Calculated properties

Calculations on Ba₂TmNbO₆ [Fm3̄m] with DFT (r2SCAN) yield a Pugh ratio (K/G) of 1.66, a P-wave velocity VP of 6.28 km s⁻¹, a vt of 3.63 km s⁻¹, a mean sound velocity vm of 4.03 km s⁻¹, a Debye temperature TD of 488 K and a glass limit of κ_lat of 1.2 W/(m K).
Calculations on Zr₃Pt₄ [R3̄] with DFT (r2SCAN) yield a zirconium 4d occupation number per atom of 2.9, an occupied Zr 4d band centre relative to EF of -3.11 eV, a platinum 5d occupation number per atom of 8.9 and an occupied Pt 5d band centre relative to EF of -3.88 eV.